Relaxed structures from a DFT study of interstitial H in amorphous In-Ti oxide (In:Ti = 5:1)

They can include metastable forms and reference structures, such as a clean host or a free molecule. Learned potentials proposed many of the starting structures, and made any amorphous part.

A periodic cell (HIn50O95Ti10, charge +1), relaxed in HSE06:
156
Lattice="12.6806 0 0 0 12.6806 0 0 0 12.6806" pbc="T T T"
O 9.459 2.193 0.035
In 0.071 3.202 0.03
In 7.046 8.371 0.025
O 3.35 0.272 0.099
O 8.98 9.345 0.214
In 4.791 11.212 0.44
In 5.295 1.58 0.456
O 2.152 3.133 0.505
In 11.064 8.629 0.623
Ti 3.669 8.057 0.815
Ti 12.134 12.251 0.823
O 8.253 12.404 0.903
O 12.576 1.378 1.057
O 0.082 7.088 1.135
O 7.161 2.299 1.341
In 7.494 4.356 1.274
O 5.354 5.012 1.321
O 2.891 6.425 1.273
In 10.977 5.839 1.44
Ti 8.75 1.342 1.48
O 4.675 9.46 1.562
In 2.146 1.149 1.714
O 1.082 11.919 1.67
O 5.575 12.585 1.715
O 12.058 4.054 1.789
O 7.3 7.413 1.824
O 11.664 10.304 1.758
O 10.629 0.09 2.058
O 4.09 2.208 2.087
In 3.531 4.269 2.061
O 9.345 4.771 2.067
O 2.368 8.769 2.4
O 10.394 7.599 2.469
In 1.434 6.945 2.95
In 0.853 10.227 2.894
O 8.177 10.245 2.945
In 6.041 6.329 3.018
O 1.843 4.798 3.113
In 11.522 1.599 3.245
O 9.355 2 3.2
In 10.225 10.952 3.172
In 8.558 8.169 3.272
O 0.897 2.277 3.374
O 7.075 4.591 3.436
In 5.097 0.667 3.53
Ti 0.161 4.162 3.485
O 4.456 7.305 3.712
In 4.004 9.4 3.662
O 12.354 5.91 3.754
O 3.005 0.659 3.922
O 5.233 11.037 3.96
O 12.255 11.565 4.041
O 7.31 0.175 4.075
In 9.252 4.306 4.094
Ti 7.027 11.101 4.104
O 4.103 3.994 4.247
O 0.282 8.604 4.155
O 11.257 3.536 4.442
O 9.992 9.118 4.547
O 2.293 10.489 4.527
In 11.262 7.452 4.603
O 7.231 7.31 4.709
In 2.622 2.641 4.771
In 6.059 3.611 4.989
O 9.739 11.842 5.052
In 8.845 1.129 5.18
O 9.644 6.091 5.211
O 2.121 6.896 5.16
O 5.494 1.648 5.335
O 11.308 1.147 5.43
O 8.143 3.19 5.537
O 0.955 3.763 5.668
In 1.663 8.866 5.742
O 7.201 10.297 5.731
Ti 11.802 11.998 5.657
In 2.739 12.202 5.652
In 4.241 6.811 5.76
O 3.945 8.906 5.889
O 5.796 5.355 6.188
In 9.352 10.025 6.263
In 11.873 2.821 6.516
In 1.182 5.623 6.489
Ti 7.461 6.855 6.476
O 0.847 12.169 6.523
O 3.01 1.581 6.58
O 12.028 6.891 6.615
O 11.46 10.531 6.68
O 4.406 11.685 6.807
In 5.505 9.898 6.921
In 5.125 0.904 7.297
O 8.934 1.356 7.252
O 3.267 5.8 7.344
In 10.148 6.009 7.282
O 6.03 7.7 7.254
O 8.756 8.038 7.267
O 8.111 5.404 7.577
O 1.07 8.964 7.715
In 8.294 3.283 7.761
O 10.671 3.986 7.763
O 6.003 2.86 7.982
In 4.935 4.624 8.044
O 8.896 10.896 7.993
In 0.417 10.886 8.107
O 0.187 2.076 8.218
In 2.256 2.126 8.427
O 0.718 5.508 8.549
In 12.494 7.557 8.679
In 8.717 0.049 8.837
O 6.576 0.167 8.769
O 6.279 9.759 8.947
O 4.005 1.052 9.225
O 3.17 3.86 9.152
In 8.537 9.357 9.246
O 10.774 6.531 9.271
O 3.767 7.993 9.328
O 11.764 11.769 9.342
In 2.659 6.15 9.387
In 5.786 7.727 9.425
O 5.542 5.696 9.702
O 1.842 11.105 9.651
In 11.801 4.591 9.759
O 10.614 9.302 9.833
O 7.986 2.627 9.888
In 12.273 1.026 9.995
O 10.085 1.07 10.005
In 5.958 1.96 10.011
O 1.217 7.595 10.24
In 6.104 11.394 10.305
H 10.725 8.527 10.395
In 2.627 9.339 10.351
O 1.686 1.671 10.506
O 7.724 7.835 10.51
O 8.312 11.247 10.541
O 9.831 4.372 10.577
In 2.908 12.596 10.75
Ti 9.563 2.565 10.931
O 11.645 2.739 10.98
In 9 6.174 11.014
Ti 11.558 10.848 11.008
O 4.156 10.855 11.066
In 2.858 3.413 11.231
O 3.122 5.532 11.361
O 5.961 0.485 11.477
O 0.391 4.896 11.469
O 4.966 3.158 11.589
O 12.675 12.28 11.732
In 5.291 5.421 11.825
O 12.287 9.474 11.775
O 7.405 5.382 12.149
In 1.333 6.641 12.21
O 5.155 7.53 12.328
O 2.527 8.615 12.302
O 6.626 10.396 12.293
O 10.42 11.449 12.289
O 10.401 6.834 12.35
Ti 8.542 11.066 12.397

A periodic cell (HIn50O95Ti10, charge +1), relaxed in r2SCAN:
156
Lattice="12.6806 0 0 0 12.6806 0 0 0 12.6806" pbc="T T T"
O 9.462 2.279 0.034
In 7.103 8.417 0.039
O 3.338 0.332 0.188
In 5.265 1.666 0.496
In 4.845 11.289 0.463
O 2.17 3.076 0.56
In 10.851 8.633 0.642
O 8.875 9.51 0.598
Ti 12.088 12.046 0.652
O 12.593 7.208 0.895
Ti 3.725 8.043 0.941
O 8.224 12.471 0.945
In 7.559 4.4 1.247
O 5.381 5.022 1.293
O 7.162 2.344 1.358
O 2.659 6.313 1.39
Ti 8.764 1.416 1.473
In 11.025 5.792 1.517
O 12.237 4.118 1.614
O 4.652 9.533 1.572
O 0.958 12.071 1.75
In 2.205 1.155 1.82
O 7.404 7.295 1.773
O 11.586 10.222 1.803
O 5.59 12.666 1.771
O 10.675 0.058 1.939
In 3.507 4.353 1.969
O 9.464 4.572 2.016
O 4.166 2.335 2.218
O 10.314 7.545 2.442
O 2.303 8.874 2.387
O 0.527 2.062 2.913
In 1.298 7.083 2.877
In 0.789 10.341 2.921
In 6.044 6.307 2.977
O 8.046 10.322 3.099
In 10.138 10.942 3.187
O 9.316 1.893 3.293
In 8.481 8.216 3.287
Ti 0.187 3.946 3.387
O 1.995 4.149 3.367
O 7.193 4.616 3.419
O 4.395 7.381 3.38
In 11.401 1.296 3.453
O 12.394 5.838 3.52
In 5.059 0.745 3.576
In 3.975 9.478 3.65
O 2.904 0.852 3.961
O 5.178 11.114 4.015
In 9.311 4.234 4.07
O 0.225 8.641 4.123
O 12.141 11.715 4.07
O 4.318 4.574 4.333
Ti 6.96 11.193 4.292
O 7.085 0.324 4.389
O 11.324 3.444 4.411
In 11.24 7.421 4.538
O 9.947 9.122 4.544
O 2.232 10.581 4.553
O 7.132 7.343 4.698
In 2.976 2.898 4.875
In 6.194 3.762 5.049
O 2.043 6.832 4.973
O 9.69 6.04 5.1
O 9.596 11.827 5.096
In 8.788 1.139 5.324
O 5.124 1.998 5.294
In 4.141 6.574 5.425
O 11.142 1.143 5.649
O 8.188 3.228 5.62
O 1.001 3.704 5.696
In 1.699 8.839 5.69
O 3.958 8.763 5.745
In 2.576 12.341 5.677
Ti 11.726 11.986 5.781
O 7.128 10.364 5.905
O 5.885 5.477 6.288
In 9.25 9.984 6.346
In 1.137 5.633 6.439
In 11.909 2.855 6.513
Ti 7.374 6.892 6.503
O 12.037 6.91 6.543
O 2.905 1.658 6.639
O 11.388 10.484 6.653
O 4.324 11.79 6.695
O 0.723 12.241 6.659
In 5.31 9.918 6.945
O 3.233 5.809 7.239
In 10.124 6.079 7.211
O 8.886 7.974 7.154
In 5.069 0.968 7.305
O 6.118 7.843 7.322
O 8.82 1.334 7.384
O 10.665 4.069 7.634
O 8.116 5.46 7.7
O 1.263 8.947 7.65
In 8.308 3.331 7.875
O 5.963 2.915 7.954
In 4.958 4.737 8.092
In 0.377 10.803 8.219
O 9.025 10.588 8.307
O 0.103 2.465 8.442
In 2.213 2.219 8.487
O 0.653 5.609 8.522
In 12.51 7.661 8.674
O 6.539 0.206 8.757
In 8.708 12.58 8.876
O 5.83 9.909 8.953
O 3.972 1.133 9.228
O 3.153 3.983 9.173
O 10.492 6.888 9.213
O 11.689 9.487 9.196
In 9.506 8.84 9.337
In 2.629 6.205 9.359
In 5.864 7.882 9.448
O 3.791 7.952 9.399
In 11.946 4.331 9.543
O 1.932 11.141 9.621
O 11.856 11.947 9.56
O 5.723 5.788 9.707
O 10.012 1.195 9.942
In 5.896 1.972 10.023
O 7.848 2.782 9.991
In 12.236 1.118 10.213
O 9.853 4.375 10.179
O 1.209 7.623 10.307
In 6.114 11.396 10.324
In 2.69 9.37 10.409
O 1.677 1.688 10.534
O 7.803 7.908 10.508
In 8.765 6.011 10.649
O 8.243 11.56 10.673
In 2.968 12.634 10.782
Ti 9.49 2.629 10.896
Ti 11.533 10.586 10.899
O 11.53 2.873 11.026
O 4.115 10.869 11.179
In 2.778 3.529 11.256
O 0.664 4.718 11.319
O 10.544 9.06 11.285
O 3.213 5.622 11.387
O 5.787 0.49 11.502
O 4.909 3.2 11.604
H 10.976 6.63 11.666
In 5.327 5.437 11.794
O 7.427 5.29 12.07
O 0.169 10.735 12.069
O 10.479 11.598 12.143
In 1.387 6.583 12.195
O 10.226 6.498 12.264
O 6.64 10.415 12.277
O 2.608 8.524 12.368
Ti 8.598 11.177 12.425
O 12.528 0.926 12.532
O 5.198 7.518 12.486
In 0.109 3.058 12.665

A periodic cell (HIn50O95Ti10, charge +1), relaxed in HSE06:
156
Lattice="12.6806 0 0 0 12.6806 0 0 0 12.6806" pbc="T T T"
In 7.066 8.459 0.069
O 3.324 0.328 0.176
In 5.25 1.657 0.488
O 2.153 3.074 0.545
O 8.865 9.527 0.546
In 4.827 11.287 0.463
In 10.841 8.649 0.653
Ti 12.088 12.062 0.662
O 12.578 7.197 0.875
Ti 3.695 8.049 0.935
O 8.238 12.478 0.942
In 7.535 4.369 1.262
O 5.364 5.024 1.311
O 7.158 2.325 1.359
O 2.656 6.322 1.393
Ti 8.76 1.415 1.451
In 11.016 5.803 1.531
O 12.197 4.101 1.598
O 4.623 9.531 1.561
In 2.201 1.153 1.809
O 7.391 7.37 1.802
O 11.59 10.222 1.811
O 0.954 12.07 1.753
O 5.549 12.668 1.767
O 10.696 0.051 1.95
In 3.494 4.345 1.97
O 9.432 4.607 2.029
O 4.15 2.331 2.197
O 10.315 7.561 2.444
O 2.309 8.856 2.393
O 0.519 2.061 2.907
In 1.306 7.075 2.887
In 0.797 10.338 2.922
In 6.062 6.33 2.962
O 8.089 10.314 3.114
In 10.168 10.938 3.212
O 9.319 1.886 3.267
Ti 0.173 3.94 3.346
O 1.969 4.145 3.345
In 8.505 8.216 3.324
O 7.162 4.622 3.422
O 4.416 7.363 3.431
In 11.396 1.304 3.452
O 12.399 5.839 3.487
In 5.063 0.745 3.575
In 3.984 9.458 3.654
O 2.914 0.855 3.965
O 5.212 11.072 3.99
In 9.305 4.239 4.071
O 0.243 8.633 4.123
O 12.15 11.688 4.089
Ti 6.975 11.174 4.28
O 7.096 0.291 4.357
O 11.332 3.45 4.389
O 4.269 4.526 4.386
In 11.263 7.415 4.545
O 2.249 10.572 4.542
O 9.973 9.118 4.572
O 7.167 7.321 4.707
In 2.949 2.889 4.88
In 6.168 3.766 5.047
O 2.043 6.831 4.991
O 9.734 6.023 5.089
O 9.62 11.84 5.1
In 8.776 1.129 5.297
O 5.158 1.969 5.296
In 4.133 6.564 5.443
O 11.18 1.152 5.64
O 8.173 3.212 5.586
O 1.012 3.717 5.721
In 1.717 8.84 5.686
In 2.587 12.333 5.669
O 3.965 8.767 5.755
Ti 11.736 11.995 5.783
O 7.143 10.372 5.9
O 5.867 5.479 6.288
In 9.258 9.982 6.363
In 11.921 2.868 6.507
In 1.142 5.638 6.46
Ti 7.383 6.886 6.503
O 12.044 6.898 6.543
O 2.908 1.657 6.639
O 0.742 12.209 6.645
O 11.366 10.542 6.694
O 4.339 11.795 6.673
In 5.328 9.924 6.939
O 8.881 7.956 7.129
In 10.13 6.075 7.208
In 5.062 0.967 7.307
O 3.232 5.822 7.264
O 6.138 7.843 7.32
O 8.788 1.319 7.355
O 10.701 4.08 7.641
O 8.125 5.428 7.627
O 1.237 8.955 7.625
In 8.263 3.31 7.839
O 5.944 2.924 7.961
In 4.954 4.747 8.101
In 0.384 10.807 8.228
O 9.021 10.568 8.328
O 0.119 2.462 8.433
In 2.223 2.228 8.485
O 0.654 5.621 8.533
In 12.516 7.67 8.678
O 6.534 0.21 8.759
In 8.696 12.577 8.866
O 5.812 9.914 8.952
O 3.972 1.133 9.224
O 3.15 3.983 9.179
O 10.501 6.909 9.191
O 11.711 9.497 9.217
In 2.631 6.21 9.373
O 3.806 7.942 9.432
In 5.876 7.883 9.429
In 9.529 8.833 9.363
In 11.946 4.333 9.536
O 1.945 11.124 9.625
O 11.889 11.95 9.587
O 5.71 5.796 9.714
O 10.004 1.206 9.909
In 5.9 1.977 10.021
O 7.856 2.787 9.956
In 12.24 1.129 10.193
O 9.856 4.396 10.211
O 1.222 7.62 10.305
In 6.109 11.403 10.324
In 2.712 9.369 10.408
O 1.681 1.682 10.522
O 7.808 7.89 10.504
In 8.76 6.009 10.719
O 8.234 11.576 10.677
In 2.965 12.633 10.772
Ti 9.49 2.632 10.865
Ti 11.549 10.594 10.914
O 11.527 2.866 11.006
O 4.117 10.883 11.179
In 2.779 3.526 11.255
O 0.652 4.715 11.318
O 10.586 9.057 11.296
O 3.202 5.614 11.394
O 5.786 0.507 11.491
O 4.902 3.2 11.604
H 10.968 6.651 11.697
In 5.315 5.447 11.803
O 7.403 5.27 12.099
O 0.163 10.76 12.081
O 10.48 11.592 12.145
In 1.37 6.579 12.188
O 10.217 6.506 12.284
O 6.628 10.44 12.281
O 2.607 8.527 12.362
Ti 8.602 11.192 12.415
O 12.513 0.932 12.544
O 5.191 7.513 12.522
In 0.101 3.061 12.649
O 9.419 2.271 12.673

A periodic cell (HIn50O95Ti10, charge +1), relaxed in r2SCAN:
156
Lattice="12.6806 0 0 0 12.6806 0 0 0 12.6806" pbc="T T T"
O 9.429 2.3 0.063
In 0.098 3.128 0.105
O 8.926 9.386 0.09
O 3.274 0.246 0.282
In 4.803 11.223 0.413
In 5.28 1.589 0.457
O 2.183 3.083 0.577
In 10.832 8.735 0.556
Ti 3.751 8.002 0.834
Ti 12.071 12.179 0.841
O 8.261 12.461 0.806
H 0.483 8.088 0.887
O 0.28 7.158 1.107
O 12.525 1.345 1.18
In 7.494 4.357 1.249
O 5.403 5.031 1.276
O 2.917 6.336 1.313
O 7.131 2.304 1.381
In 10.909 5.878 1.45
Ti 8.745 1.383 1.476
O 4.687 9.453 1.564
O 12.134 4.222 1.723
O 1.027 11.851 1.665
O 5.613 12.575 1.71
O 7.324 7.397 1.75
O 11.573 10.3 1.813
In 2.108 1.134 1.855
O 10.546 0.062 2.03
In 3.569 4.278 2.05
O 9.343 4.739 2.049
O 4.159 2.243 2.139
O 10.402 7.66 2.409
O 2.315 8.774 2.415
O 8.095 10.255 2.909
In 6.026 6.345 2.98
In 0.785 10.241 2.964
In 1.59 6.91 3.077
O 9.375 2.016 3.224
O 1.879 4.749 3.2
In 10.134 10.972 3.2
In 11.52 1.53 3.271
In 8.522 8.165 3.251
O 0.844 2.317 3.41
O 7.074 4.603 3.44
In 5.053 0.701 3.507
Ti 0.126 4.213 3.495
O 4.358 7.285 3.619
O 12.37 6.003 3.696
In 3.954 9.436 3.651
O 2.934 0.712 3.895
O 5.157 11.089 3.949
O 7.268 0.232 4.041
O 12.224 11.727 4.035
In 9.217 4.296 4.08
Ti 6.956 11.15 4.063
O 4.129 4.103 4.274
O 0.251 8.674 4.254
O 11.238 3.579 4.419
O 9.919 9.149 4.511
O 2.249 10.554 4.547
O 7.131 7.356 4.643
In 11.245 7.51 4.628
In 2.597 2.769 4.763
In 6.061 3.624 5.014
O 9.616 6.124 5.11
O 9.673 11.869 5.084
In 8.804 1.152 5.19
O 2.085 6.937 5.196
O 5.39 1.681 5.329
O 11.272 1.186 5.493
O 8.131 3.191 5.557
O 0.891 3.866 5.663
In 4.202 6.787 5.706
O 7.126 10.399 5.737
Ti 11.752 12.024 5.697
In 2.602 12.294 5.676
In 1.665 8.94 5.819
O 3.922 8.897 5.835
O 5.79 5.417 6.167
In 9.202 10.042 6.25
Ti 7.384 6.847 6.424
O 2.78 1.626 6.519
In 11.849 2.894 6.492
In 1.092 5.711 6.539
O 11.335 10.46 6.583
O 11.953 6.939 6.661
O 0.733 12.106 6.659
O 4.303 11.736 6.759
In 5.406 9.954 6.924
O 8.793 8.006 7.11
In 10.085 6.034 7.225
O 6.035 7.766 7.235
In 5.165 0.897 7.272
O 8.911 1.307 7.269
O 3.227 5.775 7.312
O 8.06 5.417 7.525
O 10.585 4.019 7.707
In 8.284 3.276 7.792
O 1.102 8.914 7.788
O 6.056 2.922 7.888
In 4.953 4.656 8.046
O 8.903 10.618 8.18
In 0.072 10.692 8.154
O 0.131 2.459 8.399
In 2.287 2.117 8.458
O 0.587 5.569 8.588
O 6.629 0.195 8.724
In 8.806 12.594 8.807
In 12.379 7.599 8.889
O 5.902 9.865 8.944
O 4.079 1.181 9.074
In 9.27 8.848 9.142
O 3.135 3.913 9.173
O 10.335 6.916 9.201
O 3.758 7.935 9.321
O 11.597 11.943 9.305
In 2.651 6.119 9.367
In 5.839 7.823 9.403
In 12.019 4.205 9.638
O 11.376 9.394 9.566
O 5.637 5.755 9.655
O 9.99 1.273 9.904
In 12.195 1.04 10.017
In 5.916 1.959 9.977
O 7.88 2.847 9.971
O 1.261 10.799 10.04
O 1.227 7.476 10.338
In 6.04 11.435 10.26
O 10.045 4.409 10.443
O 7.819 7.893 10.442
In 2.612 9.243 10.373
O 1.692 1.59 10.488
O 8.276 11.555 10.577
Ti 9.486 2.673 10.922
In 9.084 6.165 10.933
Ti 11.972 10.69 10.96
O 11.639 2.649 11.14
O 3.907 10.903 11.09
In 2.358 12.383 11.175
In 2.827 3.407 11.257
O 0.677 4.649 11.369
O 3.258 5.52 11.357
O 5.844 0.479 11.464
O 4.961 3.166 11.595
In 5.39 5.391 11.751
O 0.178 12.333 11.779
O 7.51 5.335 12.078
O 12.452 9.419 12.082
O 10.603 11.374 12.14
In 1.511 6.433 12.198
O 6.586 10.427 12.182
O 10.487 6.828 12.33
O 5.189 7.515 12.3
Ti 8.643 11.19 12.27
O 2.564 8.52 12.354
In 7.051 8.423 12.63

A periodic cell (HIn50O95Ti10, charge +1), relaxed in HSE06:
156
Lattice="12.6806 0 0 0 12.6806 0 0 0 12.6806" pbc="T T T"
O 9.441 2.268 0.015
In 0.102 3.128 0.11
O 8.896 9.412 0.067
O 3.247 0.214 0.309
In 5.288 1.596 0.449
In 4.795 11.234 0.423
O 2.184 3.07 0.552
In 10.776 8.752 0.565
H 0.401 8.03 0.844
Ti 3.741 8.006 0.84
O 8.289 12.466 0.819
Ti 12.08 12.176 0.87
O 0.281 7.097 1.09
O 12.547 1.342 1.177
In 7.487 4.363 1.248
O 7.156 2.313 1.335
O 5.41 5.04 1.284
O 2.944 6.347 1.325
Ti 8.757 1.395 1.443
In 10.902 5.885 1.453
O 4.648 9.468 1.556
O 12.118 4.219 1.72
O 1 11.849 1.708
O 5.602 12.598 1.705
O 7.311 7.464 1.774
O 11.561 10.295 1.82
In 2.107 1.139 1.854
O 10.586 0.065 2.052
O 4.163 2.247 2.115
In 3.584 4.278 2.06
O 9.329 4.752 2.052
O 10.392 7.665 2.411
O 2.313 8.756 2.433
In 6.046 6.367 2.981
In 0.78 10.218 2.973
O 8.121 10.276 2.951
In 1.588 6.902 3.078
O 9.358 1.997 3.198
O 1.865 4.754 3.158
In 10.158 10.979 3.229
In 11.512 1.563 3.27
In 8.533 8.19 3.271
O 0.847 2.331 3.404
O 7.061 4.614 3.438
In 5.045 0.707 3.503
Ti 0.126 4.225 3.48
O 12.37 6.001 3.687
O 4.405 7.306 3.661
In 3.952 9.431 3.657
O 2.939 0.709 3.885
O 5.18 11.06 3.923
O 7.229 0.224 4.086
In 9.215 4.305 4.077
Ti 6.958 11.148 4.085
O 12.212 11.649 4.077
O 4.105 4.073 4.258
O 0.255 8.659 4.265
O 11.236 3.562 4.377
O 9.931 9.148 4.541
O 2.257 10.545 4.547
In 11.251 7.503 4.637
O 7.178 7.337 4.658
In 2.576 2.76 4.758
In 6.044 3.646 5.007
O 9.657 6.103 5.111
O 9.672 11.886 5.091
In 8.789 1.154 5.168
O 2.097 6.937 5.2
O 5.363 1.709 5.323
O 11.325 1.184 5.485
O 8.123 3.188 5.525
O 0.873 3.899 5.642
In 4.206 6.813 5.734
Ti 11.756 12.019 5.712
In 2.599 12.294 5.669
In 1.67 8.938 5.815
O 7.121 10.401 5.752
O 3.92 8.91 5.859
O 5.772 5.424 6.168
In 9.197 10.057 6.267
Ti 7.397 6.856 6.433
O 2.684 1.621 6.495
In 11.865 2.898 6.481
In 1.099 5.72 6.545
O 11.297 10.508 6.635
O 11.958 6.926 6.661
O 4.323 11.767 6.721
O 0.74 12.054 6.652
In 5.399 9.976 6.931
O 8.796 8.005 7.108
O 8.872 1.297 7.243
In 10.1 6.019 7.222
O 6.051 7.772 7.234
In 5.21 0.905 7.252
O 3.232 5.783 7.327
O 8.072 5.417 7.49
O 10.578 4.002 7.673
In 8.289 3.273 7.761
O 1.077 8.908 7.766
O 6.083 2.954 7.882
In 4.96 4.665 8.055
O 8.891 10.611 8.207
In 0.072 10.679 8.169
In 2.302 2.124 8.447
O 0.143 2.474 8.399
O 0.583 5.569 8.586
O 6.626 0.195 8.724
In 8.788 12.602 8.798
In 12.386 7.595 8.897
O 4.122 1.252 9.001
O 5.858 9.881 8.95
In 9.286 8.826 9.131
O 3.124 3.919 9.178
O 10.345 6.907 9.193
O 3.766 7.926 9.349
O 11.65 11.931 9.347
In 2.655 6.118 9.373
In 5.845 7.832 9.387
In 12.04 4.199 9.644
O 11.377 9.386 9.569
O 5.631 5.769 9.658
O 10.017 1.284 9.851
In 12.221 1.042 10.005
In 5.928 1.971 9.965
O 7.905 2.828 9.955
O 1.254 10.75 10.072
O 1.235 7.457 10.336
In 6.034 11.444 10.269
O 10.063 4.402 10.443
O 7.824 7.887 10.422
In 2.627 9.23 10.393
O 1.72 1.533 10.454
O 8.26 11.623 10.601
Ti 9.51 2.659 10.885
In 9.083 6.156 10.938
Ti 11.979 10.669 10.978
O 11.664 2.636 11.133
O 3.89 10.907 11.108
In 2.32 12.343 11.224
In 2.837 3.401 11.251
O 5.798 0.497 11.443
O 0.685 4.639 11.372
O 3.264 5.51 11.358
O 4.964 3.172 11.586
In 5.391 5.403 11.754
O 0.179 12.292 11.814
O 7.506 5.336 12.08
O 12.401 9.385 12.09
O 10.596 11.365 12.136
In 1.529 6.417 12.195
O 6.569 10.449 12.18
O 5.191 7.516 12.334
Ti 8.657 11.217 12.262
O 10.441 6.838 12.355
O 2.561 8.497 12.357
In 7.029 8.455 12.641

A periodic cell (HIn50O95Ti10, charge -1), relaxed in r2SCAN:
156
Lattice="12.6806 0 0 0 12.6806 0 0 0 12.6806" pbc="T T T"
O 9.4 2.276 0.036
In 0.103 3.131 0.117
O 9.066 9.357 0.057
O 3.284 0.32 0.31
In 4.869 11.237 0.422
In 5.181 1.629 0.494
O 2.191 3.114 0.581
In 11.066 8.599 0.556
Ti 3.761 7.972 0.832
Ti 12.098 12.157 0.809
O 8.278 12.397 0.807
O 0.119 6.986 1.12
O 12.578 1.33 1.183
In 7.522 4.319 1.202
O 2.89 6.309 1.231
O 7.099 2.285 1.325
O 5.411 5.003 1.252
Ti 8.698 1.346 1.438
In 11.012 5.818 1.491
O 4.744 9.436 1.51
O 1.079 11.841 1.603
O 7.401 7.412 1.712
O 5.581 12.632 1.722
O 11.625 10.294 1.759
In 2.108 1.125 1.926
O 12.033 3.969 1.85
O 10.585 0.062 2.01
In 3.53 4.331 2.028
O 9.336 4.788 2.035
O 4.112 2.297 2.261
O 2.376 8.721 2.341
O 10.428 7.639 2.425
In 6.113 6.351 2.906
In 1.417 6.945 2.924
In 0.864 10.215 2.873
O 8.176 10.254 2.907
In 11.483 1.655 3.142
O 9.326 2.037 3.147
O 1.844 4.809 3.145
In 10.223 10.945 3.18
In 8.577 8.161 3.254
O 7.073 4.575 3.404
O 4.363 7.189 3.411
O 0.899 2.288 3.459
In 5.051 0.586 3.589
Ti 0.178 4.161 3.572
In 4.063 9.367 3.573
O 12.309 5.936 3.69
O 5.324 10.986 3.847
O 2.945 0.629 3.976
O 12.255 11.63 4.023
O 7.235 0.25 4.12
In 9.223 4.314 4.064
Ti 7.082 11.121 4.125
O 0.306 8.658 4.193
O 2.399 10.545 4.339
O 4.055 4.269 4.426
O 11.221 3.591 4.46
O 9.988 9.146 4.521
O 7.128 7.373 4.616
In 11.274 7.496 4.609
In 2.707 2.658 4.816
In 6.066 3.665 4.998
O 9.563 6.139 5.089
O 2.012 6.909 5.137
O 9.63 11.831 5.05
In 8.838 1.164 5.163
O 5.288 1.79 5.293
O 11.124 1.214 5.353
In 4.083 6.495 5.43
O 8.126 3.195 5.538
Ti 11.731 12.072 5.64
O 0.923 3.814 5.665
O 4.085 8.7 5.672
In 1.841 8.952 5.69
O 7.191 10.302 5.756
In 2.572 12.111 5.796
O 5.813 5.455 6.172
In 9.294 10.019 6.265
Ti 7.396 6.862 6.416
In 11.849 2.814 6.472
In 1.045 5.691 6.539
O 4.555 11.776 6.505
O 2.88 1.546 6.59
O 11.938 6.875 6.578
O 11.431 10.512 6.604
O 0.573 12.553 6.564
In 5.398 9.887 6.88
O 8.879 7.992 7.107
O 2.103 10.368 7.126
In 10.097 6.012 7.198
In 5.149 0.931 7.254
O 8.893 1.306 7.258
O 3.185 5.769 7.276
O 6.175 7.804 7.325
O 8.069 5.414 7.52
O 10.586 3.983 7.674
In 8.276 3.277 7.775
O 6.032 2.942 7.892
In 4.922 4.686 8.029
H 0.531 8.719 7.963
In 0.313 10.828 8.022
O 8.877 10.623 8.155
O 0.129 2.457 8.398
In 2.29 2.099 8.473
O 0.539 5.596 8.603
O 6.624 0.215 8.747
In 8.775 12.588 8.791
O 5.799 9.886 8.958
O 4.087 1.147 9.093
In 12.255 7.637 9.058
O 3.114 3.915 9.159
O 10.299 6.863 9.204
In 9.17 8.848 9.155
O 11.718 11.904 9.228
O 3.69 7.943 9.264
In 2.587 6.122 9.362
In 5.781 7.838 9.438
In 12.009 4.184 9.629
O 5.6 5.763 9.649
O 11.126 9.372 9.795
O 10.013 1.215 9.89
In 12.205 1.015 10.018
In 5.894 1.948 10
O 7.882 2.789 9.955
O 1.263 10.766 10.032
In 6.058 11.446 10.274
O 10.022 4.362 10.407
O 1.2 7.501 10.368
In 2.647 9.272 10.397
O 1.702 1.607 10.493
O 7.779 7.869 10.453
O 8.299 11.505 10.567
Ti 9.491 2.629 10.898
In 9.085 6.134 10.942
Ti 11.968 10.671 10.901
O 11.634 2.624 11.148
O 3.9 10.936 11.14
In 2.345 12.401 11.229
In 2.781 3.464 11.255
O 3.211 5.564 11.335
O 0.656 4.646 11.367
O 5.833 0.478 11.509
O 4.919 3.171 11.595
In 5.358 5.399 11.744
O 0.2 12.38 11.75
O 7.494 5.272 12.03
O 12.556 9.498 12.061
O 10.647 11.447 12.117
In 1.409 6.514 12.244
O 6.619 10.415 12.174
O 10.487 6.744 12.327
O 5.243 7.511 12.272
O 2.622 8.52 12.332
Ti 8.748 11.144 12.258
In 7.123 8.434 12.608
